Computed values

Calculations on a defect pair of Be substituting for B and C substituting for N in h-BN (at the measured lattice, charge +1, spin 1/2, about Cs symmetry, nucleus: C with 2 B at 1.53 Å and 1 Be at 1.75 Å, part of the defect, 2.59 Å from the atom with the most spin) with HSE06 yield an isotropic ¹³C hyperfine coupling constant of 22.1 MHz, a ¹³C anisotropic hyperfine parameter b (A∥ = a + 2b) of -35.2 MHz, a N↑ − N↓ in the atom's Voronoi cell of -0.116 electrons, a local s-channel spin population (PAW-sphere projection) of 0.002 electrons and a Np↑ − Np↓ in the atom's PAW sphere of -0.033 electrons.
Calculations on a defect pair of Ga substituting for Al and a H interstitial in theta-Al2O3 (charge 0, spin 1/2, on the Al site with 4 O at a mean 1.77 Å, about C1 symmetry, nucleus: Al with 6 O at 1.82 to 2.02 Å, 4.32 Å from the atom with the most spin) with DD-PBE0 on HSE06 geometries (remark: this charge is never the stable one; the isotropic part lacks core polarization) yield an isotropic component of the aluminum-27 hyperfine interaction of 16.9 MHz and a b(²⁷Al) = (A∥ − A_iso)/2 of 1.41 MHz.
Calculations on the gas-phase ion-pair formation e⁻ + TeH(NEt2) → Te(NEt2)⁺ + H⁻ + e⁻ with PBE0-D3(BJ)//ωB97X-D3(BJ) (remark: not checked against measurements; a ground state's spin is unsure) yield a thermochemical reaction threshold ΔE(0 K) of 9.08 eV.
With rev-vdW-DF2, we obtain for the band of the up-and-down vibration of H bonded to three Rh (one mode per cell) at the reacting site after the step H2O → OH* + H* (H2O dissociates at a bond to H) on Rh(111) with no preadsorbed species (1.0 nm² per periodic cell) (remark: not checked against measurements; the product may have lower forms) an IR intensity per cell with the field normal to the surface of 0.2 km/mol.
With r²SCAN, we obtain for a Zn atom (neighbours O at 1.98, 2.05 and 2.16 Å; H at 1.67 Å; nearest metal Zn at 2.85 Å; 1.67 Å from the defect) at interstitial H (charge -1; as H on metal; nearest metals Zn at 1.7 Å, Zn at 1.7 Å, Zn at 2.2 Å, Zn at 2.8 Å and Zn at 3.4 Å) in amorphous gallium zinc oxide with an atomic Ga:Zn ratio of 1:5 (remark: not checked against measurements; a learned potential made the glass; usually not the lowest form at this charge; without the cell's charged background, about 0.2 eV higher per unit of positive charge; with the core hole its sign may differ) a ΔEB(Zn 1s, initial state) with respect to the pristine-film Zn average of 0.42 eV and an initial-state ΔBE(Zn 1s) vs. the same atom without the defect of 0.09 eV.
With LAK on r2SCAN geometries, we obtain for an O atom (bonded to 3 Ga; to 4 Ga without the defect; 3.73 Å from the defect) at interstitial H (charge +1; as a hydroxyl; nearest metals Ga at 2.3 Å, Zn at 2.6 Å, Zn at 2.6 Å, Ga at 3.0 Å and Zn at 3.3 Å) in amorphous Ga-Zn oxide (Ga:Zn = 2:1) (remark: such values missed their lab check; a learned potential made the glass) an oxygen-17 quadrupolar coupling C_Q of 4.78 MHz.
With r2SCAN+rVV10, we obtain for the reaction O-H* + O-Mg(OH)* → (O)2Mg* + H2O (condensation; following O-H* + MgCp2 → O-Mg(C5H5)* + CpH and then O-Mg(C5H5)* + H2O → O-Mg(OH)* + CpH; the grafted Mg is bonded to two O and one OH of the surface) on hydroxylated monoclinic HfO2(-111), with 2.3 terminal OH and 2.3 bridging OH per nm² (1.31 nm² cell) a highest occupied level of the slab relative to the vacuum level after the reaction and removal of any gaseous product of -5.83 eV, a vacuum-aligned lowest empty level of the slab after reaction and purge of any gaseous product of -1.82 eV and a difference in surface-normal dipole per cell, reacted surface without any gaseous product minus the step's starting surface (positive towards the vacuum) of -0.05 e Å.
Calculations on the SiH2I2* → SiHI2* + H* step on Ni/Si-terminated NiSi(111) carrying 1.3 preadsorbed N,N'-diisopropylacetamidinate (iPr-amd) ligands per nm² (1.54 nm² cell, iPr-amd: N,N'-diisopropylacetamidinate) with harmonic transition-state theory on rev-vdW-DF2 (remark: this method missed its lab check on clean surfaces' barriers) yield a lg(k_rev/s⁻¹) at 300 °C, site-normalised, unit coverages of 1.3.
With HSE06 on r2SCAN geometries, we obtain for an H atom (of a hydroxyl; nearest O at 0.998 and 1.69 Å; its O has Ga at 1.92 Å (which has 4 O), In at 2.17 Å (6 O), In at 2.46 Å (6 O)) at interstitial H (charge +1; as a hydroxyl; nearest metals Ga at 2.5 Å, In at 2.6 Å, Ga at 2.6 Å, In at 2.7 Å and In at 2.8 Å) in amorphous 3:2:1 indium-gallium-zinc oxide (remark: such values missed their lab check, which had only other elements; a learned potential made the glass) a ²H quadrupolar coupling constant (C_Q) of 0.195 MHz and a quadrupolar asymmetry of 0.04.
Calculations on a defect pair of Cd substituting for Ga and Mg substituting for Ga in GaN (gallium nitride) (spin magnetic moments of 1 and 0 μB in charge states -1 and -2, respectively) with HISS (remark: the pair isn't bound at some charges; such values missed their lab check) yield a lattice relaxation energy in charge state -1, starting from the relaxed structure of charge state -2 of 0.58 eV, a HR factor, q = -1, starting at the q = -2 geometry of 15, an effective phonon frequency ħΩ for charge state -1 in the -1/-2 configuration coordinate diagram of 32 meV, a lattice relaxation energy in charge state -2, starting from the relaxed structure of charge state -1 of 0.67 eV, a HR factor, q = -2, starting at the q = -1 geometry of 16 and an effective phonon frequency ħΩ for charge state -2 in the -1/-2 configuration coordinate diagram of 37 meV.
With PBEsol at r2SCAN's lattice, we obtain for a defect pair of Si substituting for Hf and an O interstitial in HfZrO4 (hafnium zirconium oxide) (Pc, No. 7) (orthorhombic (polar), (001) planes occupied alternately by Hf and Zr, defect charge -2, O site with CN = 3, C1 local symmetry) a mean separation of the defect's silicon atom from 4 neighbouring oxygen atoms of 1.693 Å.
Calculations on N_O + H near the interface of amorphous Al2O3 on amorphous InGa3Zn2O8 (a-InGa3Zn2O8 side of interface 1, d = 0.2 Å) with HISS (remark: one site in one model; not checked against measurements) yield an Eb(H) at constant q = 0 (vs. free H atom, Eb > 0 means bound) of 4.57 eV and a binding energy with respect to atomic H (positive = exothermic binding) at EF = EC of amorphous InGa3Zn2O8 of 3.94 eV.